[DFT-PBE] V₃CO₃ (space group Pm3̄m): density = 5.34 g/cm³, energy above competing phases = 143 meV/atom, cohesive energy = 6.40 eV/atom, states at Fermi level = 0.78 per eV per atom
[r2SCAN+U] LiMnF₄ (space group P1̄): volume = 16.3 Å³/atom